DFT results

tetragonal TaTi₃C₂N₂ in I4/mmm, #139 by rev-vdW-DF2 → density of states within about 0.2 eV of the Fermi level 0.359 states/eV per atom
TaNi5 in F-43m, -2.4% uniaxial strain along [111] by DFT-r2SCAN → density of states within about 0.2 eV of the Fermi level 0.682 states/eV per atom, energy relative to the unstrained cell 6.948 meV/atom, uniaxial stress, positive in tension -8.148 GPa
tetragonal Ti₂Pt in I4/mmm, #139 by HISS+SOC → density of states within about 0.2 eV of the Fermi level 0.375 states/eV per atom, mean Fermi velocity 7.306 10⁵ m/s
Li5Ni in P-62m, on the lattice of Li5Pd by HISS+SOC → density of states within about 0.2 eV of the Fermi level 0.312 states/eV per atom
SnSe in P3m1 by LAK → density of states within about 0.2 eV of the Fermi level 0.029 states/eV per atom
monoclinic Sc₃Se₂S₂ in C2/m, #12, +1% equibiaxial strain in (001) by vdW-DF-C09 → density of states within about 0.2 eV of the Fermi level 0.304 states/eV per atom
tetragonal InBi (indium bismuthide) in I4/m, #87 by DFT (LDA) → density of states within about 0.2 eV of the Fermi level 0.517 states/eV per atom
In2TeSe in P4mm by WC → density of states within about 0.2 eV of the Fermi level 0.413 states/eV per atom, mean Fermi velocity 8.886 10⁵ m/s